Crystal; Space group; Case; Functional; Remark; Surface energy [J m⁻²]
Ga5NP3As; Imm2; (100) surface, 7.5 Å film; optB88-vdW; doubtful: it includes the strain energy of another functional's geometry; 0.83
ordered SnS0.5Te0.5; Cm, #8; (010)-oriented surface, 4.3 Å film; DFT (PBEsol); -; 0.22
Al2GaP2As; Imm2, #44; (010)-oriented surface, 7.9 Å film; RPBE+D3; doubtful: it includes the strain energy of another functional's geometry; 0.97
NaAlAsI; Fmmm, #69; (110)-oriented surface, 5.9 Å film; DFT (PBE); -; 0.18
lanthanum iridium phosphide LaIrP; I4_1md, #109; (110)-oriented surface, 8.7 Å film; optB88-vdW; doubtful: it includes the strain energy of another functional's geometry; 1.29
lutetium copper sulfide LuCuS2; P3m1, #156; (11-20)-oriented surface, 7.6 Å film; PBE+D3(BJ); doubtful: it includes the strain energy of another functional's geometry; 0.99
CaBe2As2; P-3m1; (11-20) surface, 3.9 Å film; DFT (PBEsol); -; 0.70
ordered SnSe0.5Te0.5; C2/m, #12; (100)-oriented surface, 7.1 Å film; DFT-LDA; -; 0.49